## gaseous W(cyclo[NSiH2NHSiH2])F5
ωB97X-D3(BJ) results
dipole moment: 6.26 D